Within PET-OMAD-S (machine-learned potential), Sn2SiGe3 (P3m1) is found to have a lowest optical phonon at the zone centre (negative if imaginary) of 37.80 cm⁻¹.